BaRh2B2N [I4/mmm, no. 139]
functional: r²SCAN
bulk modulus: 171 GPa

Zn2Ge2AsP3 [C2]
functional: r²SCAN
bulk modulus: 81 GPa